{"compound": "orthorhombic LuFeO₃", "space_group": "Pnma", "method": "HSE06 hybrid DFT", "calculated energy band gap [eV]": 2.18, "measured": "optical gap = 2.06 eV (orthorhombic perovskite, powder, UV-visible absorbance)"}
{"compound": "Ba₃Zn₂P₄ (010)", "space_group": "C2/m", "system": "8.6 Å slab", "method": "r²SCAN+D3(BJ)-ATM", "surface energy per unit area [J/m^2]": 0.86}
{"compound": "IrNiSi (110)", "space_group": "F4̄3m", "system": "3.8 Å slab", "method": "BLYP", "DOS within ~0.2 eV of E_F [states/eV per atom]": 1.280}
{"compound": "TiPd₃Zn₂", "space_group": "P4/mmm", "system": "neutral V_Ti, 24 atoms per supercell, pure elements as reference", "method": "MACE-MPA-0 (machine-learned potential)", "ΔE_f [eV]": 2.02}
{"compound": "K2LiScCl6", "space_group": "I4/m", "system": "(100) surface, 10.3 Å film", "method": "HISS", "calculated energy band gap [eV]": 5.68}
{"compound": "AuSbS₂ (010)", "space_group": "P1̄", "system": "11.6 Å slab", "method": "PET-MAD-S 1.6 (machine-learned potential)", "surface energy per unit area [J/m^2]": 0.33}
{"compound": "MgZrAl", "system": "(101̄0) slab, ~14 Å thick, indexed on the ordered crystal's axes", "method": "r2SCAN meta-GGA", "calculated energy band gap [eV]": 0.00}
{"compound": "Ca8Pt5Au", "space_group": "I-4", "system": "Sr substituting for Ca (3-fold site), 1 in 16", "method": "HSE06 hybrid DFT", "DOS within ~0.4 eV of E_F [states/eV per atom]": 0.342}